Computed values

chalcopyrite-type LiN2P | r2SCAN | shear elastic modulus: 107 GPa | Young's modulus: 258 GPa
O3Ti2 (space group Immm) | r2SCAN | shear elastic modulus: 99 GPa | Young's modulus: 254 GPa [measured: O3Ti2 (α-Al2O3 type, R-3c): shear modulus = 93.92 GPa (300 K, Hill average of single-crystal constants, ultrasonic pulse)]